nonpolar orthorhombic Pbcn polymorph of HfO₂ at an La cation fraction of 6.25% and a compensating O-vacancy site fraction of 1.56%, no applied stress, one SQS realization with cell contents Hf₃₀La₂O₆₃ / r²SCAN+rVV10 / ECN of La 6.0 / average bond length of La 2.380 Å / ECN of Hf 5.7 / average bond length of Hf 2.080 Å / ECN of O 2.8 / average bond length of O 2.085 Å